DFT results

- gas-phase dissociation GeH3(SMe)⁺ → GeH3 + SMe⁺: ωB97M-V//ωB97X-D3(BJ) (remark: not checked against measurements) energy change on dissociation at 0 K 3.60 eV
- gas-phase dissociation SiMe3(dmae)⁺ → SiMe3⁺ + dmae, dmae: 2-dimethylaminoethoxo: ωB97M-V//ωB97X-D3(BJ) (remark: not checked against measurements) energy change on dissociation at 0 K 3.78 eV
- gas-phase dissociation IrCp(C4H6)⁻ (rearranged) → Ir(C4H6)⁻ + Cp, ligand: butadiene: ωB97M-V//ωB97X-D3(BJ) (remark: not checked against measurements; the ion is at best metastable) energy change on dissociation at 0 K 3.79 eV
- gas-phase dissociation IrCp(C2Me2)(CO)⁺ → Ir(C2Me2)(CO) + Cp⁺, C2Me2: 2-butyne: ωB97M-V//ωB97X-D3(BJ) (remark: not checked against measurements) energy change on dissociation at 0 K 5.34 eV
- CF₃NO⁻(g) → CF₃⁻(g) + NO(g), parent molecule: trifluoronitrosomethane: ωB97M-V//ωB97X-D3(BJ) (remark: not checked against measurements) energy change on dissociation at 0 K 1.69 eV
- the gas-phase dissociation [(InH3)2]⁺ (in loosely held pieces) → InH3⁺ (as loosely held pieces) + InH3: ωB97M-V//ωB97X-D3(BJ) (remark: not checked against measurements) energy change on dissociation at 0 K 2.63 eV
- gas-phase reaction RhOF⁻ → RhF + O⁻: ωB97M-V//ωB97X-D3(BJ) (remark: not checked against measurements; unsure, as CCSD(T) disagrees) energy change on dissociation at 0 K 5.15 eV
- gas-phase dissociation TiCp2Me⁻ → TiCp2 + CH3⁻: ωB97M-V//ωB97X-D3(BJ) (remark: not checked against measurements) energy change on dissociation at 0 K 2.40 eV
- gas-phase dissociation GeMeI3⁺ (rearranged) → GeMeI2⁺ + I: ωB97M-V//ωB97X-D3(BJ) (remark: not checked against measurements) energy change on dissociation at 0 K 0.78 eV
- CH₂ + H⁺ dissociation channel of isolated CH₃⁺: ωB97M-V//ωB97X-D3(BJ) (remark: not checked against measurements) energy change on dissociation at 0 K 8.43 eV
- the gas-phase dissociation FeOF⁻ → FeF⁻ + O: ωB97M-V//ωB97X-D3(BJ) (remark: not checked against measurements; unsure, as CCSD(T) disagrees) energy change on dissociation at 0 K 5.24 eV
- gas-phase dissociation VCp2⁺ → VCp⁺ + Cp: ωB97M-V//ωB97X-D3(BJ) (remark: not checked against measurements) energy change on dissociation at 0 K 3.96 eV
- Ta(GeH₃)Cl₄⁻(g) → TaCl₄⁻(g) + GeH₃(g): ωB97M-V//ωB97X-D3(BJ) (remark: not checked against measurements; a ground state's spin is unsure) energy change on dissociation at 0 K 2.32 eV
- ReF₅⁺ + O dissociation pathway of isolated ReOF₅⁺: ωB97M-V//ωB97X-D3(BJ) (remark: not checked against measurements) energy change on dissociation at 0 K 2.12 eV
- gas-phase dissociation Si(vinyl)F3⁺ → Si(vinyl)F2⁺ + F: ωB97M-V//ωB97X-D3(BJ) (remark: not checked against measurements) energy change on dissociation at 0 K 3.80 eV
- gas-phase dissociation Mo(NtBu)2Cl2⁺ → Mo(NtBu)Cl2⁺ + NtBu: ωB97M-V//ωB97X-D3(BJ) (remark: not checked against measurements; the double hybrid and the other functionals disagree) energy change on dissociation at 0 K 3.93 eV